Within DFT (PBEsol), Nb3N2 [R-3c] is found to have a volume per atom of 12.2 A^3/atom.
Within DFT (r2SCAN), VMoFe2 [P4/mmm] is found to have a volume per atom of 12.1 A^3/atom.
Within DFT (r2SCAN), ordered Mg0.5Cd0.25Hg0.25Se [#8] is found to have a volume per atom of 27.7 A^3/atom.
Nb2WMoC4 [P3m1] was studied in PET-OMat-S (machine-learned potential), where its volume per atom equals 11.1 A^3/atom.
Within DFT (r2SCAN), CaPdTeO6 [#149] is found to have a volume per atom of 12.9 A^3/atom.
MoMnGaC [#164] was studied in PET-OMat-S (machine-learned potential), where its volume per atom equals 12.3 A^3/atom.
Within DFT (r2SCAN), AgCd2GaSe4 [#42] is found to have a volume per atom of 26.9 A^3/atom.
Hf4V3Fe3W2 [#166] was studied in MACE-MPA-0 (machine-learned potential), where its volume per atom equals 16.1 A^3/atom.
Within DFT (r2SCAN), ordered Pt2AgSe2.5S0.5 [#8] is found to have a volume per atom of 20.5 A^3/atom.
MoPd8 [I4/mmm] was studied in DFT (PBEsol), where its volume per atom equals 14.5 A^3/atom.
Fe3Co2Ni2 [#160] was studied in DFT (r2SCAN), where its volume per atom equals 11.2 A^3/atom.
MgV2Rh3 [#123] was studied in DFT (PBEsol), where its volume per atom equals 13.8 A^3/atom.